[rev-vdW-DF2] CHCC* dissociation into CH* and C2* on Ru(10-15): d_TS(C–C) of the breaking bond = 2.01 Å, ν_imag of the transition state (magnitude, slab frozen) = 70 cm⁻¹, transition-state net Bader charge of the adsorbate = -1.20 e, ZPE correction to the forward barrier = -0.06 eV